Computed values

We ran r2SCAN+rVV10 on BaPb(BO3)2 (space group R-3) and found that its density is 5.66 g/cm³, its energy above competing phases is 6 meV/atom and its cohesive energy is 5.87 eV/atom. When B2 PdAl (space group Pm-3m, no. 221) is calculated with r²SCAN, the formation energy is -0.89 eV per atom. Experimentally, PdAl (phase not stated) has a formation enthalpy of -180 kJ/mol. We ran r²SCAN on ScGeSbO6 (space group P-31c, no. 163) and found that its magnetic moment is 0.00 μB per atom. We ran r²SCAN on MoIrPd2 (space group P2/m) and found that its formation energy is -0.16 eV per atom. We ran r2SCAN+rVV10 on BaMg2P2 (space group P-3m1) and found that its density is 3.31 g/cm³, its energy above competing phases is -120 meV/atom and its cohesive energy is 3.72 eV/atom. When AuThN (space group R-3m) is calculated with r2SCAN+rVV10, the formation energy is -1.36 eV per atom. We ran r2SCAN+U, scaled to measurement on hexagonal lithium cadmium borate and found that its energy of Mn²⁺'s emission from r2SCAN+U is 1.78 eV. When the (041) surface of Mg3Pd5 (space group Pbam) is calculated with r²SCAN, the surface energy is 1.33 J/m². We ran PBEsol on ThOs2Si2 (space group I4/mmm, no. 139) and found that its density is 13.01 g/cm³ and its states at Fermi level is 0.55 per eV per atom. We ran r²SCAN on pyrite-type cobalt phosphosulphide and found that its magnetic moment is 0.00 μB per atom. We ran vdW-DF3-opt2 on SnGe2S6 (space group Ccce) and found that its formation energy is -0.33 eV per atom. When Ba2Sr2Cu13 (space group R-3m, no. 166) is calculated with PBE, the density is 5.55 g/cm³, the energy above competing phases is 53 meV/atom, the cohesive energy is 3.12 eV/atom and the states at Fermi level is 0.45 per eV per atom. When ScAl2N3 (space group Cmc2_1, no. 36) is calculated with r²SCAN, the magnetic moment is 0.00 μB per atom. When Tl8Si3Te4Se6 (space group C2, no. 5) is calculated with r2SCAN+rVV10, the volume is 31.5 Å³ per atom. When the system GaSb is calculated with VASP (mBJ), the radiative coefficient B is 0.881 10⁻¹⁰ cm³/s, the log10 of the direct electron Auger coefficient Cn is -30.16 cm⁶/s and the height of the lowest X or L valley is 0.156 eV. When the (110) surface of ScTiPt2 (space group Fm-3m) is calculated with r2SCAN+rVV10, the work function is 3.87 eV. When B-doped Si with a doping level of 10^18 cm⁻³ and a growth temperature of 720 °C is calculated with HSE (25% exact exchange in Si, 33% in Ge) defect energies with mass action, the log10 of the holes per cm³ is 17.95, the log10 of the solubility per cm³ is 18.42 and the supersaturation is -0.129 eV. We ran r²SCAN on BaAl2 (space group P6/mmm, no. 191) and found that its density is 3.35 g/cm³, its energy above competing phases is 34 meV/atom, its cohesive energy is 3.34 eV/atom and its states at Fermi level is 0.64 per eV per atom. We ran r²SCAN on YMgCu4 (space group F-43m) and found that its formation energy is -0.23 eV per atom. When YGaF6 (space group R-3, no. 148) is calculated with HSE06, the calculated least direct gap is 9.37 eV. When a 32-micron zincblende GaN film with a doping level of 2 x 10^15 cm^-3 is calculated with Golden-rule ionisation rates on PBE orbitals with energies corrected to HSE06, the holes' ionisation threshold is 4.15 eV. When PbAuSe3 (space group I4/mcm, no. 140) is calculated with r2SCAN+rVV10, the volume is 25.1 Å³ per atom. When ordered K0.875Li0.125ScCl2F2 (space group Fmm2, no. 42) is calculated with r²SCAN, the electronic permittivity is 2.52, the lowest optical vibration at Γ is 52 cm⁻¹ and the highest vibration at Γ, with the longitudinal shift is 589 cm⁻¹. When Ca2AuSi (space group Amm2, no. 38) is calculated with r²SCAN, the magnetic moment is 0.00 μB per atom.